DFT results

r2SCAN gives N on Al's site in wurtzite AlN in P63mc (charge 0) (remark: such values missed their lab check, which had only other elements) an initial-state Al 2p BE shift vs. pristine bulk (one atom, 2.3 Å from defect center) of 0.13 eV, an initial-state Al 2p BE shift vs. pristine bulk (one atom, 2.4 Å from defect center) of 0.17 eV, a mean initial-state Al 2p binding energy shift of 2 atoms at 2.7 Å from the defect centre, relative to the pristine crystal of 0.25 eV, a mean initial-state Al 2p binding energy shift of 2 atoms at 3.1 Å from the defect centre, relative to the pristine crystal of 0.29 eV, a mean initial-state Al 2p binding energy shift of 2 atoms at 3.2 Å from the defect centre, relative to the pristine crystal of 0.43 eV and an initial-state Al 2p BE shift vs. pristine bulk (one atom, 3.9 Å from defect center) of -0.57 eV.